First-principles data

tetragonal LiBiW2O8 (I-4) / DFT (LDA) (remark: doubtful: it includes the strain energy of another functional's geometry) / formation energy from the elements -2.26 eV/atom
cubic Li6AsO5I (F-43m) / DFT (PBEsol) / formation energy from the elements -1.85 eV/atom
LuHTeSe (Pm) / DFT (LDA) / formation energy from the elements -0.90 eV/atom
Nb2TaIr (P42/mmc) / PET-MAD-S 1.6 (machine-learned potential) / formation energy from the elements -0.45 eV/atom
trigonal InAl5N6 (P31m) / r2SCAN+D3(BJ) / formation energy from the elements -1.40 eV/atom
Ba3SiSe3SO (Cm) / WC (remark: doubtful: it includes the strain energy of another functional's geometry) / formation energy from the elements -1.84 eV/atom
Au3AgZn4 (R-3m) / PET-OMat-S (machine-learned potential) / formation energy from the elements -0.19 eV/atom
tetragonal CaIrRuGe2 (I-4m2) / PET-OMAD-S (machine-learned potential) / formation energy from the elements -0.62 eV/atom
Be6ZnS2Se5 (R3m) / DFT (r2SCAN) / formation energy from the elements -0.97 eV/atom
orthorhombic InSbO4 (indium antimonate) (Cmcm) / PBEsol+D3 (remark: doubtful: it includes the strain energy of another functional's geometry) / formation energy from the elements -1.39 eV/atom
rhombohedral ordered In0.4Al0.6P0.8As0.2 (R3m) / PET-OMat-S (machine-learned potential) / formation energy from the elements -0.41 eV/atom
tetragonal Ag5Cu4 (I4/mmm) / SG4 / formation energy from the elements 0.09 eV/atom
orthorhombic Mg3HfZr2Ni6 (Immm) / DFT (r2SCAN) / formation energy from the elements -0.31 eV/atom
trigonal ordered Ga0.5Al1.5BP3 (P3m1) / r2SCAN+D3(BJ) / formation energy from the elements -0.39 eV/atom
hexagonal Mg3PdAl3Ge2 (P-62m) / DFT (PBEsol) / formation energy from the elements -0.38 eV/atom
Rh2AlSi2 (P-3m1) / RPA@r2SCAN / formation energy from the elements -0.64 eV/atom
rhombohedral Ni3Se4O2 (R3) / rVV10 / formation energy from the elements -0.28 eV/atom
TiNb2Pt (Ama2) / DFT (LDA) / formation energy from the elements -0.56 eV/atom
monoclinic TiRhZn (C2/c) / vdW-DF-C09 (remark: doubtful: it includes the strain energy of another functional's geometry) / formation energy from the elements -0.59 eV/atom
tetragonal NbMoN (P4/nmm) / vdW-DF3-opt2 / formation energy from the elements -0.94 eV/atom
L12 trititanium aluminide (Pm-3m) / DFT (PBEsol) / formation energy from the elements -0.27 eV/atom; vs measured: Ti3Al (ε): formation enthalpy -110 kJ/mol
In6Bi3Te2Se (C2/m) / DFT (r2SCAN) / formation energy from the elements -0.23 eV/atom
Lu5YO9 (P3m1) / DFT (PBEsol) / formation energy from the elements -3.55 eV/atom
tetragonal ZrVSn (I4/mmm) / DFT (PBEsol) / formation energy from the elements -0.33 eV/atom
cubic ScNi5 (F-43m) / DFT (LDA) / formation energy from the elements -0.28 eV/atom
InAl3AsBi3 (R3m) / rMS-RPBEl (remark: doubtful: it includes the strain energy of another functional's geometry) / formation energy from the elements -0.01 eV/atom
tetragonal ordered CdSe0.4Te0.6 (I-4m2) / PET-OMAD-S (machine-learned potential) / formation energy from the elements -0.44 eV/atom
DyYV2O8 (I-4m2) / DFT (PBEsol) / formation energy from the elements -3.05 eV/atom
orthorhombic NbRu2CN2 (Amm2) / DFT (r2SCAN) / formation energy from the elements -0.03 eV/atom
rhombohedral La2SbTe (R-3m) / SevenNet-l3i5 (machine-learned potential) / formation energy from the elements -1.48 eV/atom
monoclinic WNbAs2P2 (Cm) / DFT (r2SCAN) / formation energy from the elements -0.42 eV/atom
orthorhombic NbZr3Ga2 (Fmm2) / SCAN (remark: doubtful: it includes the strain energy of another functional's geometry) / formation energy from the elements -0.51 eV/atom